DFT results

Ga2AlP3 (space group P3m1), (11-20) surface, 7.7 Å film by DFT (PBEsol) → surface energy 0.90 J/m²
iron diantimonide(010) (space group Pnnm), film thickness 6.4 Å by DFT (r2SCAN) (remark: doubtful) → surface energy 1.06 J/m²